First-principles data

Calculations on the (11-20) surface of 2H-BaNiO3 [P63/mmc] (8.4 Å film) with optB88-vdW yield an ionization energy of 4.76 eV.
Calculations on a sulfur substitutional on nitrogen in In5N2As3 [Cm, no. 8] (1 out of 6) with r2SCAN+SOC yield a near-Fermi-level density of states (DOS, window half-width ≈ 0.4 eV) of 0.118 states/eV per atom.
With optB88-vdW, we obtain for the (110) TiPt2Cu surface [P4/mmm, no. 123] (4.6 Å thick film) a near-Fermi-level density of states (DOS, window half-width ≈ 0.2 eV) of 0.414 states/eV per atom.
Calculations on a neutral oxygen interstitial in La2RhNi3Si4 [P-4m2, no. 115] (supercell of 30 atoms) with PBEsol yield a near-Fermi-level density of states (DOS, window half-width ≈ 0.4 eV) of 0.530 states/eV per atom.
Calculations on a neutral Ga vacancy (next to 1 In, 2 Se and 1 Te) in a sheet of In2GaTeSe2 (36-atom cell) with HSEsol (remark: doubtful) yield a CBM depth below vacuum of 5.72 eV.
With RS-DDH, we obtain for an antimony substitutional on sulfur (site 1 of 3) in Zn8S3Se4Te [Pm, no. 6] (1 out of 6) (remark: doubtful: a missing or small moment may come from starting with too little spin, or none) a calculated maximum gap around the Fermi energy of 1.046 eV, a total spin magnetic moment of the cell of 0.000 μ_B and a largest single-site spin moment (m_max) of 0.000 μ_B.
Calculations on the (10-10) CdSnCl6 surface [R-3, no. 148] (9.0 Å thick film) with revTPSS yield a calculated direct gap Eg,dir of 1.774 eV.
With PBEsol, we obtain for Mo substituting for Fe (next to 4 Fe and 4 Ge) in Fe3Ge [Fm-3m] (1 in 24) a substitution energy of 0.72 eV.